β-Si3N4, carbon substitutional on nitrogen (site 1 of 2), x_C = 6.25% by DFT (PBEsol) → calculated largest E_g near the Fermi energy 2.571 eV, calculated occupied-unoccupied gap 0.190 eV [measured: undoped Si3N4 (amorphous): band gap = 5.0 eV (298 K)]